r²SCAN predicts that melt-quenched amorphous Si₀.₅₇Ba₀.₃₃Al₀.₁OxNy (N/(N+O) = 0.16) (remark: a learned potential made the glass) has a static dielectric constant of 9.11. r2SCAN+rVV10 gives melt-quenched amorphous Zr₀.₇₅La₀.₂₅O₁.₈₇₅ (remark: a learned potential made the glass) a density of 5.635 g/cm³, a Young's modulus of 114 GPa, a mean coordination of the cations of 6.53, a mean bond length of 2.230 Å and a formation energy of -3.69 eV/atom.